Crystal & Symmetry & Case & Functional & Remark & Computed Eg [eV] & expt. \\
\hline
InGa4PAs4 & No. 160 & ε_biax = +0.75% in the (0001) plane & HSE06 & - & 0.87 & - \\
thorianite (ThO2) & - & at p = 6 GPa & SCAN & - & 4.91 & ThO2 (Fm-3m) at ambient pressure: band gap 5.75 eV \\
YScV2O8 & No. 82 & - & HSE06 & - & 4.02 & - \\
GaAl3P3N & No. 38 & - & N12-SX & - & 0.46 & - \\
B4P3N & No. 44 & - & rVV10 & - & 0.42 & - \\
CaSc2HfO6 & No. 148 & - & PBEsol & - & 4.48 & - \\
RbNaTeCl6 & No. 149 & uniaxially strained by -3.6% along [1-100], zero transverse strain & TASK & - & 3.91 & - \\
MoAl & Pmma & on the lattice of MoPt & vdW-DF3-opt1 & - & 0.00 & - \\
BeMg2Zn2Te5 & No. 160 & - & HISS & - & 2.98 & - \\
Cs5RbAu4I2 & No. 12 & - & HSE06 & - & 3.27 & - \\
SrCuIn & No. 12 & - & HISS & - & 0.00 & - \\
Ga5P2AsSb2 & No. 119 & lattice parameters set to In5P2AsSb2 values & LDA & - & 0.00 & - \\
NbAu5 & Cmmm & -1.6% uniaxial strain along [001] & r²SCAN+D3(BJ) & - & 0.00 & - \\
Ti2VB6 & No. 191 & - & HSE06 & - & 0.00 & - \\
Zn4CdS3Te2 & No. 1 & - & PBEsol+D3(BJ) & - & 1.17 & - \\
Sn2GeSi5 & No. 111 & +4.5% axial strain in the [110] direction & r2SCAN & doubtful: the gap is so narrow that the bands may be crossed or inverted & 0.05 & - \\
In4P3Sb & Amm2 & - & optB86b-vdW & - & 0.00 & - \\
K2HgTe & No. 225 & - & DSH & - & 2.65 & - \\
Mg4CdZnO6 & No. 164 & - & WC & - & 2.24 & - \\
Be2Zn3CdSe4Te2 & P1 & - & DD-PBE0+SOC & - & 2.28 & - \\
PtAgCu & No. 156 & - & r2SCAN & - & 0.00 & - \\
Ba2GeO4 & I4/mmm & - & HSE06 & - & 4.22 & - \\
LuScInF7 & Amm2 & - & r2SCAN & - & 4.28 & - \\
CSe & Pnma & - & Hartree-Fock & - & 10.86 & - \\